Computed values

DFT (PBEsol) gives InAlGaN2Sb (Cm) ((2,2) superlattice) an average bond length from Ga to its 3 closest atoms of 1.922 Å and an average bond length from Al to its 3 closest atoms of 1.868 Å.